Simulation summary

crystal, symmetry, method, ρ_calc [g/cm3], decomposition energy ΔE_d (compound minus competing phases) [meV/atom], E_coh [eV per atom], DOS(E_F) [per eV per atom]
GdNiGe3, Cmmm, DFT-r2SCAN, 7.97, -6, 4.66, 0.24